Calculated properties

Calculations on neutral Cu at an interstitial site (Cu_i) in trigonal ordered In0.5Al0.5N [P3m1, trigonal] (36-atom host supercell, chemical potentials taken from the elemental phases) with PBE yield a formation energy of 3.8 eV.
Calculations on a neutral B vacancy defect (Vac_B) (site 1 of 2) in hexagonal ZrNb3B8 [P6/mmm, hexagonal] (24-atom host supercell, chemical potentials taken from the elemental phases) with revPBE+SOC (remark: doubtful: it includes the strain energy of another functional's geometry) yield a formation energy of 0.9 eV.
Calculations on a neutral Ga vacancy defect (Vac_Ga) (site 4 of 5) in monoclinic Ga5AlN6 [Cm, monoclinic] (36-atom host supercell, chemical potentials taken from the elemental phases) with PET-OMat-S (machine-learned potential) yield a formation energy of 7.2 eV.
Calculations on a neutral Ti vacancy defect (Vac_Ti) in cubic TiCo2Mn [Fm-3m, cubic] (32-atom host supercell, chemical potentials taken from the elemental phases) with LDA yield a formation energy of 3.2 eV.
With PBE, we obtain for a neutral Na-on-Pt antisite (6-fold site) in NaPt2Se3 [P63mc] (24-atom cell, from the pure elements) (remark: doubtful: it includes the strain energy of another functional's geometry) a formation energy of 1.6 eV.
Calculations on a neutral N vacancy defect (Vac_N) in willemite-II Si3N4 (supercell size: 28 atoms, chemical potential limit: Si-rich) with PET-OMat-S (machine-learned potential) yield a formation energy of 2.7 eV.
Calculations on a neutral Cu vacancy defect (Vac_Cu) in rhombohedral CoCu2Al [R-3m, rhombohedral] (36-atom host supercell, chemical potentials taken from the elemental phases) with r²SCAN (remark: doubtful: it includes the strain energy of another functional's geometry) yield a formation energy of 1.2 eV.
With PBE, we obtain for a neutral S vacancy defect (Vac_S) (site 4 of 4) in orthorhombic ordered Mo0.25W0.75S2 [Imm2, orthorhombic] (24-atom host supercell, chemical potentials taken from the elemental phases) (remark: doubtful: it includes the strain energy of another functional's geometry) a formation energy of 2.8 eV.
With PBE, we obtain for a neutral Sb antisite on the Bi site (Sb_Bi) in a sheet of BiSbSeTe2 (35-atom host supercell, chemical potentials taken from the elemental phases) a formation energy of 0.3 eV.
Calculations on neutral H at an interstitial site (H_i) in orthorhombic KLiTa2O6 [Pmm2, orthorhombic] (30-atom host supercell, chemical potentials taken from the elemental phases) with PBE (remark: doubtful: it includes the strain energy of another functional's geometry) yield a formation energy of 0.8 eV.
With PBEsol, we obtain for a neutral B-on-N antisite in BN [Cmc21] (under -3% of biaxial strain in the (10-10) plane, 32-atom cell, N-rich) a formation energy of 11.0 eV.
Calculations on neutral O at an interstitial site (O_i) in rhombohedral Zr3PtS8 [R-3m, rhombohedral] (24-atom host supercell, chemical potentials taken from the elemental phases) with r2SCAN+rVV10 (remark: doubtful: it includes the strain energy of another functional's geometry) yield a formation energy of 2.3 eV.
With PBEsol, we obtain for a neutral O vacancy defect (Vac_O) (3-fold site) in hexagonal InMnO3 [P63/mmc, hexagonal] (30-atom host supercell, chemical potentials taken from the elemental phases) (remark: not the ground state) a formation energy of 3.9 eV.
Calculations on a neutral P vacancy in LaZnPO [Pmmn] (under +0.5% of biaxial strain in the (100) plane (on the ordered crystal's own axes), 32-atom cell, from the pure elements) with PBE yield a formation energy of 2.2 eV.
Calculations on a neutral C vacancy defect (Vac_C) (site 2 of 3) in triclinic Si2GeC [P1, triclinic] (36-atom host supercell, chemical potentials taken from the elemental phases) with PW91 (remark: doubtful: it includes the strain energy of another functional's geometry) yield a formation energy of 1.5 eV.
With PBEsol, we obtain for a neutral Li vacancy defect (Vac_Li) in rhombohedral LiAl [R-3m, rhombohedral] (+2% biaxial (111) strain, 32-atom supercell, Li-rich conditions) a formation energy of 0.5 eV.
Calculations on a neutral Cu vacancy in CuP2 [P21/c] (24-atom cell, P-rich) with PBE (remark: doubtful: it includes the strain energy of another functional's geometry) yield a formation energy of 0.3 eV.
Calculations on a neutral O vacancy defect (Vac_O) in rock salt SrO [Fm-3m, cubic] (supercell size: 32 atoms, chemical potential limit: O-rich) with MACE-MPA-0+D3(BJ) (machine-learned potential) yield a formation energy of 6.3 eV.
With SevenNet-0 (machine-learned potential), we obtain for neutral H at an interstitial site (H_i) in trigonal ZrTe2 [P-3m1, trigonal] (supercell size: 27 atoms, chemical potential limit: Te-rich) (remark: doubtful: it includes the strain energy of another functional's geometry) a formation energy of 0.1 eV.
Calculations on a neutral La interstitial (La_i) in cubic BaMg4La [F-43m, cubic] (24-atom host supercell, chemical potentials taken from the elemental phases) with PET-MAD-S 1.6 (machine-learned potential) yield a formation energy of 2.0 eV.
With PBEsol, we obtain for a neutral O vacancy defect (Vac_O) (site 2 of 5) in triclinic BiSbAs2O10 [P-1, triclinic] (28-atom host supercell, chemical potentials taken from the elemental phases) a formation energy of 1.5 eV.
With MACE-MPA-0 (machine-learned potential), we obtain for a neutral Mg vacancy defect (Vac_Mg) (site 2 of 2) in monoclinic ordered Mg0.5Zn0.5O [C2/m, monoclinic] (32-atom host supercell, chemical potentials taken from the elemental phases) a formation energy of 6.6 eV.
With PBE, we obtain for a neutral P vacancy defect (Vac_P) (next to 1 Al and 3 Ga) in trigonal GaAlNP [P3m1, trigonal] (-1% biaxial strain in the (0001) plane of the ordered structure, 32-atom supercell, referenced to the pure elements) (remark: doubtful: it includes the strain energy of another functional's geometry) a formation energy of 0.4 eV.
With PBEsol, we obtain for a neutral N interstitial (N_i) in orthorhombic ordered Sc0.75In0.25N [Cmmm, orthorhombic] (32-atom host supercell, chemical potentials taken from the elemental phases) a formation energy of 3.5 eV.
Calculations on a neutral Pb vacancy defect (Vac_Pb) (site 4 of 5) in monoclinic Pb5HfTi4O15 [Cm, monoclinic] (25-atom host supercell, chemical potentials taken from the elemental phases) with PET-OMat-S (machine-learned potential) (remark: doubtful: it relaxed to a cell whose proportions differ from the given one's by over 8%) yield a formation energy of 4.5 eV.
Calculations on a neutral Ta interstitial (Ta_i) in monoclinic PdTaNbS6 [Cm, monoclinic] (27-atom host supercell, chemical potentials taken from the elemental phases) with PBE+D3(BJ) yield a formation energy of -0.7 eV.
With PBEsol, we obtain for a neutral C vacancy defect (Vac_C) (next to 6 Ta) in trigonal TiTaAlC [P-3m1, trigonal] (32-atom host supercell, chemical potentials taken from the elemental phases) a formation energy of 2.7 eV.
Calculations on a neutral C interstitial in VSiC2 [P3m1] (32-atom cell, from the pure elements) with PBE (remark: doubtful: it includes the strain energy of another functional's geometry) yield a formation energy of 1.7 eV.
Calculations on a neutral Sb vacancy defect (Vac_Sb) in trigonal Ga2AlP2Sb [P3m1, trigonal] (24-atom host supercell, chemical potentials taken from the elemental phases) with PBEsol (remark: doubtful) yield a formation energy of 1.9 eV.
With PBE, we obtain for a neutral Zn vacancy (next to 1 S and 3 Se) in Zn2SSe [P3m1] (under -3% of biaxial strain in the (0001) plane, 36-atom cell, from the pure elements) a formation energy of 2.6 eV.
With PBEsol, we obtain for a neutral Se interstitial in CuSe2 [Pnnm] (24-atom cell, Se-rich) a formation energy of 2.0 eV.
Calculations on a neutral Se vacancy defect (Vac_Se) in 2H-TaSe2 [P63/mmc, hexagonal] (supercell size: 24 atoms, chemical potential limit: Ta-rich) with PBE+D3(BJ) yield a formation energy of 1.5 eV.